Computed values

According to HSE06, an O vacancy near the interface of amorphous SiO2 on amorphous InGaZnO4 (3.3 Å into the amorphous InGaZnO4 from interface 1) (remark: one site in one model; one charge is only metastable; the glass itself may hold the carrier; includes a wider rearrangement of the stack; a lower structure may be missing; this method missed its lab check) has an E(+2/+1) − E_V, with E_V of amorphous InGaZnO4 of 3.10 eV and an E(+2/0) − E_V, with E_V of amorphous InGaZnO4 of 2.88 eV.

According to r2SCAN+rVV10, a gain peak (mostly the antisymmetric C-H stretch of CH3 bonded to C; the higher in wavenumber of 2 such) in the infrared difference spectrum (after less before, reacting groups only, field normal to the surface, 20 cm-1 line width) of the step Hf(NEtMe)4 → Hf(NEtMe)3* + NEtMe* on clean silicon (100) surface with p(2×2) dimer buckling (lateral cell size 1.2 nm²) (remark: not checked against measurements; this method's intensities are noisy on Si and Ge, and weak ones by twofold or more; the product may have lower forms) has a per-cell gain in infrared absorption intensity, given as that of one equally tall line of 25 km/mol.

At the transition-state theory on rev-vdW-DF2//r2SCAN+rVV10 level, the reaction Ru(chd)(CO)3 → RuC9H8O3(NH2)* (in which the surface's Si-N bond parts, with what it took from the surface in brackets; Ru(chd)(CO)3 = tricarbonyl(1,3-cyclohexadiene)ruthenium) at a full inhibitor layer of acetic acid (bound by AcOH + NH2* → C2H3O2* + NH3; 4.3 per nm²), less one molecule per cell, on amorphous Si3N4 with 4.3 NH2 and 4.3 NH per nm² (1.16 nm² cell, gas at 10 Pa) (remark: not checked against measurements; its edge-sharing tetrahedra may be unusually reactive; one patch of a glass that a learned potential made; the product can fall back, so it assumes a further step that takes 1 s; the slab has a lower form; with estimated vibrations) shows a log10 of the net rate per site in s⁻¹ at 150 °C, ignoring competing reactions of -12.8, a log10 of the net rate per site in s⁻¹ at 250 °C, ignoring competing reactions of -11.0 and a log10 of the net rate per site in s⁻¹ at 350 °C, ignoring competing reactions of -11.1.

At the LC-ωPBE-D3(BJ)/SMD//B3LYP-D4 level, HCl-mediated In–Sb bond scission in the InSb model cluster InCl2(H2O)-SbH2 in water (1 M preassembled etchant plus 3 more explicit water molecules, initial binding of the incoming ligand at the metal, not the lowest channel identified) (remark: this method missed its lab check; the metal has fewer neighbors than in many solids, so may react far more easily than its film; the metal may hold too few waters; ωB97M-V's barriers on metals are below measured ones) shows a ΔG‡ at 25 °C (maximum rise in G from the reactants or any prior minimum) of 74.7 kJ/mol.